Computed values

| Compound | Space group | System | Method | Remark | Result |
|---|---|---|---|---|---|
| gas-phase conversion of IrF6 to IrClF5 via protonolysis by HCl with release of HF | - | - | PBE0-D3(BJ)//ωB97X-D3(BJ) | the same calculation in ωB97M-V missed its lab check on transition metals' reaction enthalpies; strong spin-orbit coupling is left out | reaction enthalpy ΔHr (298 K) -39.0 kJ/mol |
| the gas-phase dissociation AlOF2 → AlF2 + O | - | - | r2SCAN-D4//ωB97X-D3(BJ) | not checked against measurements | bond dissociation energy at 0 K 4.56 eV |
| amorphous HfO2 with 6.7 OH/nm² | - | reaction C3H9OSi* + H* → C3H10OSi at a full inhibitor layer of methoxytrimethylsilane (bound by SiMe3(OMe) + H* → SiC3H9* + CH4O; 2.5 per nm²), 1.19 nm² cell | ωB97M-V//r2SCAN+rVV10 | r2SCAN+rVV10 missed its lab check on layers' densities and losses; one patch of a glass that a learned potential made | activation energy 0.88 eV; reaction energy to the adsorbed products 0.82 eV; ΔE_rxn to the separated products 2.36 eV; energy required to desorb the gaseous product 1.54 eV |
| 2H-molybdenum(IV) sulfide | P63/mmc, #194 | Zn-on-Mo substitution | r2SCAN+rVV10 with HSE06 band edges | such peaks were too low in GaN | Eem (radiative h⁺ capture, initial charge -2) 1.02 eV |
| ferroelectric orthorhombic phase of ZrO2 with 12.5% Si on cation sites, the dopants filling neighbouring cation layers perpendicular to [100] one after another | - | stress-free, Zr28Si4O64 cell | r²SCAN | not checked against measurements | bulk modulus (Voigt–Reuss–Hill average) 202 GPa; isotropic aggregate shear modulus, (GV + GR)/2 89 GPa |
| aqueous oxidation of the Si-P bond of SiH2(OH)-PH2 (a cluster model of phosphorus-doped silicon) by H2O2 | - | 3 further explicit waters, etchant at 1 mol/L, multistep oxidation | LC-ωPBE-D3(BJ)/SMD//B3LYP-D4 | this method missed its lab check; leaves out a competing branch in which the oxidant splits | effective activation Gibbs energy at 25 °C (maximum rise above the lowest preceding minimum, reactants included) 125.2 kJ/mol; common logarithm of the transition-state theory (TST) rate per bond per second in 1 molar etchant at 25 °C -9.1 |
| indium and tantalum co-doped tetragonal-phase Hf0.5Zr0.5O2 (P42/nmc), at 6.25% and 6.25% of cation sites, respectively | - | stress-free, one quasi-random Hf14Zr14In2Ta2O64 cell | LDA | the same calculation in r2SCAN+rVV10 missed its lab check | tr(ε^S)/3 (static, relative) 55.1; lowest principal low-frequency permittivity at constant strain, electronic plus ionic 19.1; middle principal static relative permittivity at fixed strain 68.6; largest principal static dielectric constant at fixed strain 77.8 |
| α-Al2O3 | R-3c | C on O's site, charge -2, atom: O with 3 Al at 1.77 to 1.85 Å, 2.1 Å from the defect | HSE06 ΔSCF on r2SCAN geometries | such values missed their lab check | O 1s XPS chemical shift relative to the defect-free host -1.75 eV |
| intermediate in the aqueous oxidation of the Si-H bond of Si(SiH3)(NH2)(OH)-H (a cluster model of silicon with nitrogen) by HO2⁻ | - | 3 further explicit waters, etchant at 1 mol/L, multistep oxidation; at this point: adduct | ωB97M-V/SMD//B3LYP-D4 | - | bond order (Wiberg) of the Si–H linkage to the departing fragment 0.83; intrinsic atomic orbital (IAO) charge on the Si center 1.17 e; intrinsic atomic orbital (IAO) charge of the departing hydrogen -0.22 e |
| dissociation step *Al(C2H5)3F → *Al(C2H5)2F + *C2H5 on the (110) facet of IrAl terminated by both Al and Ir | - | - | harmonic transition-state theory on r2SCAN+rVV10//rev-vdW-DF2 | the same calculation in rev-vdW-DF2 missed its lab check on barriers; a bond is so stretched that an adsorbate may be little more than its pieces | lg(k_fwd/s⁻¹) at 200 °C 12.8; lg(k_fwd/s⁻¹) at 300 °C 13.0; lg(k_fwd/s⁻¹) at 400 °C 13.1 |
| CH3C(CH2)N adsorbate on Mo(321) | - | - | r2SCAN+rVV10//rev-vdW-DF2 | the same calculation in rev-vdW-DF2 missed its lab check | formation energy E_f with respect to gaseous CH4, NH3 and H2 1.03 eV |
| reaction Ni(tmeda)Cl* → Ni(tmeda)* + Cl* on Ni-terminated δ-Ni2Si(100) (axes b < a < c) | - | tmeda: tetramethylethylenediamine | harmonic transition-state theory on optB88-vdW//rev-vdW-DF2 | the same calculation in rev-vdW-DF2 missed its lab check on barriers | lg(k_fwd/s⁻¹) at 200 °C 12.7; lg(k_fwd/s⁻¹) at 300 °C 12.6; lg(k_fwd/s⁻¹) at 400 °C 12.6; log10 of the reverse rate constant in s⁻¹ at 300 °C, per site at unit coverages 8.7 |
| CuAl2 | I4/mcm | randomly placed Cu atoms on Al sites, 11.9 per 100 lattice sites, or 18% of the Al sites | PBEsol | the lattice partly rebuilt itself on relaxing; a cell changed shape, which a film might not allow | minimum Cu–Cu nearest-neighbor distance 2.28 Å; shortest Cu–Al distance 2.36 Å; minimum Al–Al nearest-neighbor distance 2.57 Å |
| adsorbed Co monomer on TiN(111) precovered with one monolayer of O in the positions of the next N atoms | - | - | r2SCAN+rVV10 | this method missed its lab check on barriers; an idealized termination | hopping barrier along the easiest diffusion direction 0.411 eV |
| bare (001) face of TiSi2 in the C54 structure (Strukturbericht notation) | - | dicarbonyl(cyclopentadienyl)(ethyl)ruthenium adsorbed, 1.57 nm² cell, gas at 10 Pa | transition-state theory on rev-vdW-DF2//r2SCAN+rVV10 | not checked against measurements; includes a rearrangement of the surface; the adsorbed molecule has a nearly broken bond; the slab has a lower form | log10 θ_mol,eq (fractional, non-reactive) at 250 °C 0.0 |
| hexagonal GaN (gallium(III) nitride) | P63mc, #186 | wurtzite structure, in shear on (11-22) along [11-2-3], other stresses relaxed | r²SCAN | - | strain along the plane normal under 21% shear 2.0 %; strain along the plane normal under 23.2% shear 2.3 %; strain along the plane normal under 24.5% shear 2.4 %; strain along the plane normal under 26.2% shear 2.4 %; strain along the plane normal under 28% shear 2.0 % |
| GaN (wurtzite), Ca content 4.17% and Nb content 2.08% of cation sites | - | stress-free, one quasi-random Ga45Ca2NbN48 cell | r2SCAN+rVV10 | not checked against measurements | longitudinal wave velocity along the c axis at constant electric displacement 7.81 km/s |
| aqueous conversion of [CuBr(H2O)3] (distorted tetrahedral, singlet) to [CuBr(H2O)2] (T-shaped, singlet) | - | balanced by liquid water | ωB97M-V/SMD//B3LYP-D4 with no outer waters | not checked against measurements | standard Gibbs energy change at 25 °C -11.1 kJ/mol |
| amorphous 3:1:1 indium-gallium-zinc oxide | - | In atom (neighbours O at 2.03, 2.15, 2.16, 2.16, 2.38 and 2.55 Å; nearest metal Zn at 3.00 Å; 2.77 Å from the defect) at interstitial H (charge +1; as a hydroxyl; nearest metals In at 2.6 Å, In at 2.6 Å, In at 2.8 Å, In at 2.9 Å and In at 3.1 Å) | HSE06 on r2SCAN geometries | such values missed their lab check, which had only other elements; a learned potential made the glass | ¹¹⁵In quadrupole coupling C_Q (eQV_zz/h) -321 MHz; electric field gradient asymmetry parameter 0.68 |
| Zn2SnO4 | P4122 | Er on Zn's site, on the 4c site with 4 O neighbours at a mean 1.99 Å, in the growth that favours it most, with chemical potentials relative to the elements of -5.7 eV for Er and -0.48 eV for Zn | r2SCAN with HSE06 band edges | the guest's 4f shell is frozen; not checked against measurements | formation energy in the +1 charge state with the Fermi level at the valence band maximum -1.86 eV; formation energy with the Fermi level at midgap -0.22 eV |
| tetragonal Nb4CoSi (niobium cobalt silicide) | P4/mcc, #124 | r2SCAN structure | LAK + Boltzmann transport with a constant mean free path | not checked against measurements | orbital MR (B ⊥ I, Bλ = 100 T nm, three-axis average) 2.9 %; orbital MR (B ⊥ I, Bλ = 1000 T nm, three-axis average) 68 %; orbital LMR at B × MFP = 100 T nm (mean of three axes) 1.4 %; orbital LMR at B × MFP = 1000 T nm (mean of three axes) 25 % |
| wurtzite AlN with Gd on 8.33% of the cation sites | - | (0001) film at -3% biaxial strain, one quasi-random Al44Gd4N48 cell, uniform polarization reversal through the layered hexagonal structure | HSE06 on r2SCAN+rVV10 geometries | 4f levels left out | calculated band gap (at the transition state) 3.40 eV |
| Σ5 (001) twist grain boundary in bcc Nb | - | - | r²SCAN | - | nearest-neighbor Nb-Nb distance (shortest) 2.55 Å |
| the reaction NH2* → NH* + H* on Ir(211) | - | - | harmonic transition-state theory on r2SCAN+rVV10//rev-vdW-DF2 | the same calculation in rev-vdW-DF2 missed its lab check on barriers | lg(k_fwd/s⁻¹) at 200 °C 0.3; lg(k_fwd/s⁻¹) at 300 °C 2.5; lg(k_fwd/s⁻¹) at 400 °C 4.1; log10 of the reverse rate constant in s⁻¹ at 300 °C, per site at unit coverages 1.5 |